Calculated properties

anatase (TiO2), F_O center, minimum-energy configuration at every charge state | HSE06 (remark: not checked against measurements) | hydrostatic strain-induced shift in formation energy for charge state q = +1 at ΔV/V = -1.5%, with EF at the valence band maximum 40 meV | ΔE_form (-2% biaxial strain, (001) plane, q = +1, EF at VBM) 4 meV | formation energy at -1% strain under [100] uniaxial stress relative to the unstrained crystal, charge state +1, energetically most favourable orientation, Fermi level at the valence band maximum -2 meV
the reaction 2/3 Al(CH3)3(g) + MoO2Cl2(g) → Mo(s) + 2/3 AlCl3(g) + 2 CO(g) + 3 H2(g) | rev-vdW-DF2 (remark: this method missed its lab check, putting depositions too far uphill) | E_elec(products) − E_elec(reactants) 2.67 eV | reaction free energy at 200 °C with each gas at 1 bar -0.19 eV | reaction free energy at 300 °C with each gas at 1 bar -0.66 eV | reaction free energy at 400 °C with each gas at 1 bar -1.14 eV
α-cristobalite SiO2(101) with 4.9 single silanols per nm², O atom (in a molecule with no bond to the surface; bonded to H and C; accepting 2 H bonds from O, donating an H bond to O) of intact adsorbed BuOH, coverage 0.61 per nm² | HSE06 ΔSCF on r²SCAN+rVV10 geometries (remark: its lab check passed, but had no case like this) | BE(O 1s) relative to E_vac of the surface prior to adsorption (single-line experimental calibration) 538.76 eV | O 1s core-level shift with respect to the substrate line 0.81 eV
gas-phase reaction ZrBr → Zr + Br | PBE0-D3(BJ) (remark: not checked against measurements; spin-orbit coupling is treated only roughly; a ground state's spin is unsure) | bond dissociation enthalpy (BDE) at 298 K 424.1 kJ mol⁻¹ | molar reaction entropy Δ_rS_m at 298 K and 1 bar 91 J/(mol K)